CsNd2CuS4 (Cmcm), carriers: holes | HSE06 with spin-orbit coupling where it matters, at 300 K (remark: without spin-orbit coupling) | hole density-of-states effective mass (HSE06): 3.16 m0
Ti2TaMo2 (R-3m) | r2SCAN | volumetric mass density: 9.48 g/cm^3 | signed distance to the hull of all other phases (positive above): -5 meV/atom | E_coh: 5.83 eV per atom | DOS at E_F: 1.08 per eV per atom
(11-20)-oriented Ag2 In3 surface (No. 164) | r2SCAN | work function φ: 4.16 eV
Ir2 La5 O12 (No. 12), neutral O vacancy, O-rich | r2SCAN | E_form: 3.12 eV
Cs2TiGe3O9 (P63/m) | r2SCAN | incompressibility: 71 GPa
Mn2 O8 V3 (No. 12) | r2SCAN | atomic volume: 10.7 Å3/atom
Mg7 Tl5 (No. 65) | r2SCAN | atomic volume: 23.6 Å3/atom
Rh1 Sb1 Sc1 (No. 216) | r2SCAN | shear modulus of elasticity: 48 GPa | Young's modulus E: 128 GPa